First-principles data

When oxygen incorporated on the nitrogen sublattice (site 5 of 8) in SiGe₅N₈ [Pm] (1 out of 16) is calculated with DFT-PBE (remark: doubtful), the net spin magnetisation per cell is 0.095 μB and the max. atomic spin moment ms is 0.008 μB.

We ran DFT-PBE on Cd substituting for Na (4-fold site) in Na6PbO5 [I4mm] (16.7% Cd) (remark: doubtful) and found that its net spin magnetisation per cell is 0.352 μB and its max. atomic spin moment ms is 0.061 μB.

We ran DFT-r2SCAN on C substituting for N (next to 2 Ga and 2 Sc) in ScGa3Al2N6 [Cm] (8.33% C) and found that its net spin magnetisation per cell is 0.999 μB and its max. atomic spin moment ms is 0.388 μB.

We ran DFT-r2SCAN on a neutral gallium monovacancy (next to 1 S and 3 Te) in Ga₂Te₂S [Cc] (simulation box of 40 atoms) (remark: doubtful) and found that its net spin magnetisation per cell is 0.998 μB.

We ran PBE+D3 on germanium incorporated on the gallium sublattice in beta-GaSe ((0001)-oriented, in-plane biaxial strain of -0.8%, 1 of 16 sites doped) (remark: doubtful: the moment doesn't fit the electron count, so bands are partly filled on this k-mesh) and found that its net spin magnetisation per cell is 0.556 μB and its max. atomic spin moment ms is 0.088 μB.

When a neutral phosphorus monovacancy (site 1 of 2) in Al₅P₄As [Cm] (simulation box of 30 atoms) is calculated with SCAN, the net spin magnetisation per cell is 1 μB and the max. atomic spin moment ms is 0.057 μB.

We ran PBE+D3(BJ) on silicon incorporated on the gallium sublattice in In₃GaSe₃S [P3m1] (1 out of 4) (remark: doubtful) and found that its net spin magnetisation per cell is 0.327 μB and its max. atomic spin moment ms is 0.028 μB.

We ran DFT-PBE on a neutral niobium monovacancy in TaNbO₅ [Pm] (simulation box of 28 atoms) (remark: doubtful: the moment doesn't fit the electron count, so bands are partly filled on this k-mesh) and found that its net spin magnetisation per cell is 0.616 μB and its max. atomic spin moment ms is 0.409 μB.

When silicon incorporated on the gallium sublattice (site 1 of 3) in InGa₃S₄ [P3m1] (1 out of 12) is calculated with PBE+D3(BJ) (remark: doubtful), the net spin magnetisation per cell is 0.152 μB and the max. atomic spin moment ms is 0.012 μB.

When copper incorporated on the magnesium sublattice (site 2 of 2) in kotoite-type Mg₃B₂O₆ (1 out of 12) is calculated with DFT-PBEsol, the net spin magnetisation per cell is 1 μB and the max. atomic spin moment ms is 0.577 μB.

When neutral interstitial hydrogen in Ni₂GeO₄ [Fd3̄m] (simulation box of 28 atoms) is calculated with WC, the net spin magnetisation per cell is 15 μB and the max. atomic spin moment ms is 1.514 μB.

We ran DFT-PBEsol on zinc incorporated on the scandium sublattice in ScGaO₃ [R3c] (1 out of 8) and found that its net spin magnetisation per cell is 1 μB and its max. atomic spin moment ms is 0.109 μB.

We ran DFT-PBE on phosphorus incorporated on the selenium sublattice (site 2 of 2) in Cd₅Se₂Te₃ [R3m] (x_P = 16.7%) (remark: doubtful) and found that its net spin magnetisation per cell is 0.169 μB and its max. atomic spin moment ms is 0.018 μB.

We ran DFT-PBE on P substituting for Se in SnSe2 [I-42d] (1 in 20) and found that its net spin magnetisation per cell is 1 μB and its max. atomic spin moment ms is 0.433 μB.

When fluorine incorporated on the oxygen sublattice (site 1 of 2) in YScO₃ [R32] (1 out of 18) is calculated with DFT-PBEsol, the net spin magnetisation per cell is 0.970 μB and the max. atomic spin moment ms is 0.151 μB.

We ran DFT (LDA) on phosphorus incorporated on the selenium sublattice in HfZrS₃Se [P3m1] (1 out of 4) (remark: doubtful) and found that its net spin magnetisation per cell is 0.003 μB and its max. atomic spin moment ms is 0.001 μB.

When a neutral sulfur antisite on the iron site in marcasite FeS₂ (simulation box of 24 atoms) is calculated with DFT (LDA) (remark: doubtful: the moment doesn't fit the electron count, so bands are partly filled on this k-mesh), the net spin magnetisation per cell is 1.475 μB and the max. atomic spin moment ms is 0.290 μB.

We ran DFT-PBE on a neutral lithium monovacancy (6-fold site) in Li₄NI [R3̄m] (simulation box of 24 atoms) (remark: doubtful) and found that its net spin magnetisation per cell is 1 μB.

We ran rSCAN on C substituting for N (next to 4 Si) in GeSi5N8 [R-3m] (6.25% C) and found that its net spin magnetisation per cell is 1 μB and its max. atomic spin moment ms is 0.338 μB.

When a neutral oxygen monovacancy (site 4 of 4) in HfZrTi₂O₈ [Cmm2] (simulation box of 24 atoms) is calculated with DFT-PBE (remark: doubtful), the net spin magnetisation per cell is 2.003 μB.

We ran DFT-PBEsol on a neutral N vacancy in AlN [F-43m] (54-atom cell) (remark: doubtful: the moment doesn't fit the electron count, so bands are partly filled on this k-mesh) and found that its net spin magnetisation per cell is 0.774 μB and its max. atomic spin moment ms is 0.016 μB.

We ran DFT-HSE06 on Sb substituting for Se in In2SeS [P-6m2] (25% Sb) (remark: doubtful) and found that its net spin magnetisation per cell is 0.000 μB and its max. atomic spin moment ms is 0.000 μB.

When lanthanum incorporated on the calcium sublattice (6-fold site) in Ca₃AsSb [Pmm2] (-1% biaxial strain in the (001) plane (indexed on the ordered cell), 8.33% La doping) is calculated with rSCAN (remark: doubtful: the moment doesn't fit the electron count, so bands are partly filled on this k-mesh), the net spin magnetisation per cell is 0.846 μB and the max. atomic spin moment ms is 0.073 μB.

We ran WC on a neutral sulfur antisite on the copper site in CuCrS₂ [R3m] (+3% biaxial strain in the (0001) plane, 28-atom supercell) and found that its net spin magnetisation per cell is 20 μB and its max. atomic spin moment ms is 2.699 μB.

We ran DFT-PBEsol on neutral interstitial lithium in HfTiO₄ [P4̄2₁m] (simulation box of 24 atoms) (remark: doubtful) and found that its net spin magnetisation per cell is 1 μB and its max. atomic spin moment ms is 0.222 μB.

We ran DFT-r2SCAN on a neutral aluminum monovacancy (site 2 of 3) in Al₃PAs₂ [Cc] (simulation box of 36 atoms) (remark: doubtful: the moment doesn't fit the electron count, so bands are partly filled on this k-mesh) and found that its net spin magnetisation per cell is 1.556 μB and its max. atomic spin moment ms is 0.201 μB.

When Cd substituting for Bi (site 2 of 2) in Bi2O2BrCl [Imma] (1 in 8) is calculated with DFT (LDA) (remark: doubtful), the net spin magnetisation per cell is 0.119 μB and the max. atomic spin moment ms is 0.016 μB.

When silver incorporated on the cadmium sublattice in MgCdSTe [P3m1] (+1% biaxial strain in the (0001) plane (indexed on the ordered cell), 25% Ag doping) is calculated with HSEsol (remark: doubtful), the net spin magnetisation per cell is 0.499 μB and the max. atomic spin moment ms is 0.128 μB.

We ran DFT-PBEsol on Ga substituting for Zn in MgZnSe2 [P3m1] (1 in 9) (remark: doubtful) and found that its net spin magnetisation per cell is 0.499 μB and its max. atomic spin moment ms is 0.125 μB.

We ran DFT-PBE on cobalt incorporated on the iron sublattice in huntite-type YFe₃B₄O₁₂ [R32] (1 out of 6) (remark: not the ground state) and found that its net spin magnetisation per cell is 25 μB and its max. atomic spin moment ms is 4.068 μB.

We ran AM05 on C substituting for N (site 2 of 2) in AlSc2N3 [Immm] (16.7% C) (remark: doubtful) and found that its net spin magnetisation per cell is 0.014 μB and its max. atomic spin moment ms is 0.007 μB.

We ran DFT-PBE on germanium incorporated on the aluminum sublattice (site 2 of 2) in defect chalcopyrite ZnAl₂Se₄ (x_Ge = 10%) and found that its net spin magnetisation per cell is 0.937 μB and its max. atomic spin moment ms is 0.131 μB.